Calculated properties

We ran DFT (LDA) on copper telluride (Cu2Te) [#44] and found that its cell volume per atom is 19.7 Å^3/atom.